Simulation summary

Crystal; Case; Method; Remark; Result
InGaZnO4 (amorphous, low density, 5.24 g/cm³); O atom (neighbours Ga at 1.87 Å (which has 4 O), Ga at 1.88 Å (4 O), In at 2.20 Å (5 O)), pristine, quenched model 8, 1 eV broadening, energies calibrated against the measured ZnO peak; LAK with a full core hole on r2SCAN geometries; "not checked against measurements; a learned potential made the glass"; "O K-edge XAS peak cross-section (1st of 3 peaks) 1.10 Mb; O K-edge XAS peak cross-section (peak 2 of 3) 0.41 Mb; oxygen K-edge X-ray absorption cross section at peak 3 of 3 0.38 Mb"
indium zinc oxide (amorphous, 5 In per 1 Zn); O atom (neighbours In at 2.12 Å (which has 6 O), In at 2.15 Å (5 O), In at 2.18 Å (6 O)), pristine, quenched model 1, 1 eV broadening, energies calibrated against the measured ZnO peak; r2SCAN with a full core hole; "not checked against measurements; a learned potential made the glass"; "O K-edge XAS peak cross-section (1st of 3 peaks) 1.10 Mb; O K-edge XAS peak cross-section (peak 2 of 3) 0.69 Mb; oxygen K-edge X-ray absorption cross section at peak 3 of 3 0.67 Mb"
indium zinc oxide (amorphous, 1 In per 2 Zn); "O atom (neighbours Zn at 2.02 Å (which has 4 O), In at 2.12 Å (5 O), Zn at 2.16 Å (5 O), In at 2.19 Å (4 O); 2.85 Å from the defect) at an O vacancy (charge 0; the missing O was bonded to 2 In and 1 Zn; nearest metals Zn at 1.6 Å, In at 1.7 Å, In at 1.8 Å, In at 3.3 Å and Zn at 3.6 Å), 1 eV smearing, energy calibration from the experimental ZnO peak position"; r2SCAN with a full core hole; "not checked against measurements; a learned potential made the glass"; "O K-edge XAS peak cross-section (1st of 5 peaks) 0.63 Mb; O K-edge XAS peak cross-section (peak 2 of 5) 0.98 Mb; oxygen K-edge X-ray absorption cross section at peak 3 of 5 0.74 Mb; O K-edge absorption cross section at the 4th of 5 peaks 0.50 Mb; O K-edge absorption cross section at the 5th of 5 peaks 0.44 Mb"
indium gallium oxide (amorphous, 1 In per 2 Ga); mean spectrum of 8 random O atoms, pristine, quenched model 8, 1 eV broadening, energies calibrated against the measured ZnO peak; LAK with a full core hole on r2SCAN geometries; "not checked against measurements; a learned potential made the glass"; "O K-edge XAS peak cross-section (1st of 2 peaks) 1.12 Mb; O K-edge XAS peak cross-section (peak 2 of 2) 0.86 Mb"
non-crystalline In–Ga–Zn oxide with [In]:[Ga]:[Zn] = 2:1:2; "O atom (of a hydroxyl; neighbours Ga at 1.86 Å (which has 4 O), Zn at 2.00 Å (4 O); H at 0.975 Å; 0.97 Å from the defect) at interstitial H (charge +1; as a hydroxyl; nearest metals Ga at 2.4 Å, Zn at 2.4 Å, Ga at 2.9 Å, Zn at 3.0 Å and In at 3.3 Å), 1 eV smearing, energy calibration from the experimental ZnO peak position"; LAK with a full core hole on r2SCAN geometries; "not checked against measurements; a learned potential made the glass"; "O K-edge XAS peak cross-section (1st of 3 peaks) 1.66 Mb; O K-edge XAS peak cross-section (peak 2 of 3) 0.58 Mb; oxygen K-edge X-ray absorption cross section at peak 3 of 3 0.48 Mb"
indium zinc oxide (amorphous, 1 In per 5 Zn); mean spectrum of 8 random O atoms, pristine, quenched model 2, 1 eV broadening, energies calibrated against the measured ZnO peak; LAK with a full core hole on r2SCAN geometries; "not checked against measurements; a learned potential made the glass"; "O K-edge XAS peak cross-section (1st of 2 peaks) 0.92 Mb; O K-edge XAS peak cross-section (peak 2 of 2) 0.84 Mb"
non-crystalline In–Ga–Zn oxide with [In]:[Ga]:[Zn] = 4:1:1; O atom (neighbours In at 2.00 Å (which has 5 O), In at 2.12 Å (5 O), In at 2.15 Å (6 O)), pristine, quenched model 6, 1 eV broadening, energies calibrated against the measured ZnO peak; LAK with a full core hole on r2SCAN geometries; "not checked against measurements; a learned potential made the glass"; "O K-edge XAS peak cross-section (1st of 4 peaks) 0.75 Mb; O K-edge XAS peak cross-section (peak 2 of 4) 0.61 Mb; oxygen K-edge X-ray absorption cross section at peak 3 of 4 0.82 Mb; O K-edge absorption cross section at the 4th of 4 peaks 0.49 Mb"
gallium zinc oxide (amorphous, 5 Ga per 1 Zn); O atom (neighbours Ga at 1.86 Å (which has 5 O), Zn at 1.96 Å (5 O), Zn at 1.97 Å (4 O), Ga at 2.14 Å (5 O)), pristine, quenched model 1, 1 eV broadening, energies calibrated against the measured ZnO peak; r2SCAN with a full core hole; "not checked against measurements; a learned potential made the glass"; "O K-edge XAS peak cross-section (1st of 3 peaks) 1.22 Mb; O K-edge XAS peak cross-section (peak 2 of 3) 0.88 Mb; oxygen K-edge X-ray absorption cross section at peak 3 of 3 0.77 Mb"
gallium zinc oxide (amorphous, 1 Ga per 1 Zn); O atom (neighbours Ga at 1.85 Å (which has 4 O), Zn at 1.92 Å (4 O), Zn at 2.04 Å (5 O)), pristine, quenched model 2, 1 eV broadening, energies calibrated against the measured ZnO peak; LAK with a full core hole on r2SCAN geometries; "not checked against measurements; a learned potential made the glass"; "O K-edge XAS peak cross-section (1st of 4 peaks) 1.06 Mb; O K-edge XAS peak cross-section (peak 2 of 4) 0.52 Mb; oxygen K-edge X-ray absorption cross section at peak 3 of 4 0.49 Mb; O K-edge absorption cross section at the 4th of 4 peaks 0.43 Mb"
amorphous In2O3; O atom (neighbours In at 2.20 Å (which has 6 O), In at 2.21 Å (6 O), In at 2.23 Å (6 O), In at 2.31 Å (6 O)), defect-free, quenched sample 6, 1 eV broadening, energy scale calibrated to ZnO's measured peak; r2SCAN with a full core hole; "not checked against measurements; a learned potential made the glass"; "O K-edge XAS peak cross-section (1st of 3 peaks) 1.15 Mb; O K-edge XAS peak cross-section (peak 2 of 3) 0.86 Mb; oxygen K-edge X-ray absorption cross section at peak 3 of 3 0.36 Mb"
indium gallium oxide (amorphous, 3 In per 1 Ga); "O atom (of a hydroxyl; neighbours Ga at 2.05 Å (which has 5 O), In at 2.20 Å (6 O), In at 2.47 Å (5 O); H at 1.000 Å; 1.0 Å from the defect) at interstitial H (charge +1; as a hydroxyl; nearest metals Ga at 2.4 Å, In at 2.6 Å, In at 2.7 Å, In at 2.9 Å and In at 3.1 Å), 1 eV smearing, energy calibration from the experimental ZnO peak position"; r2SCAN with half a core hole; "not checked against measurements; a learned potential made the glass"; "O K-edge XAS peak cross-section (1st of 2 peaks) 0.77 Mb; O K-edge XAS peak cross-section (peak 2 of 2) 1.42 Mb"
amorphous In-Ga-Zn oxide (In:Ga:Zn = 3:2:1); O atom (neighbours Ga at 1.90 Å (which has 4 O), Ga at 1.99 Å (4 O), In at 2.26 Å (6 O), In at 2.41 Å (6 O)), defect-free, quenched sample 3, 1 eV broadening, energy scale calibrated to ZnO's measured peak; LAK with a full core hole on r2SCAN geometries; "not checked against measurements; a learned potential made the glass"; "O K-edge XAS peak cross-section (1st of 2 peaks) 1.21 Mb; O K-edge XAS peak cross-section (peak 2 of 2) 1.05 Mb"